Q: What does DFT-r2SCAN give for TiTa6WP8 in Cmm2?
A: The shear modulus μ is 127 GPa and the Young's modulus is 317 GPa.

Task: estimate the r2SCAN+rVV10 result for a (11-20)-oriented surface of rhombohedral SiC (carborundum) in R3m (against: water).
Answer: ionisation energy I at the semilocal level 5.99 eV and electron affinity at the semilocal level 3.66 eV
Experiment gives SiC (4H, P63mc) an electron affinity of 3.6 eV. Experiment gives SiC (cubic, F-43m) an ionisation energy of 7 eV (photoemission threshold).

Q: What does DFT-r2SCAN give for the tetragonal Cu3 Nd4 Sb8 (100) surface in P-42m?
A: The γ_surf is 0.81 J m⁻².

Task: estimate the r2SCAN+U result for trigonal Li2 Ni31 O32 in P-3m1.
Answer: net spin moment 0.03 μB per atom